triclinic TiAl2MgO6 [P1, #1]
functional: r2SCAN meta-GGA
magnetic moment: 0.00 μB per atom